Simulation summary

Compound; Symmetry; System; Theory; Remark; Result
WMoTe4; P21/m; -; LDA+SOC; -; density of states within about 0.4 eV of the Fermi level 0.345 states/eV per atom
monoclinic ordered Sn0.5Ge0.5; Pm, No. 6; -; DFT-PBEsol; -; density of states within about 0.4 eV of the Fermi level 0.086 states/eV per atom
BSb; I4/mmm; -; DFT-PBEsol; doubtful; density of states within about 0.4 eV of the Fermi level 0.416 states/eV per atom
Mg14AgSb; P-6m2; -2% uniaxial strain along [0001]; DFT-PBEsol; -; "density of states within about 0.4 eV of the Fermi level 0.397 states/eV per atom; uniaxial stress, positive in tension -1.610 GPa"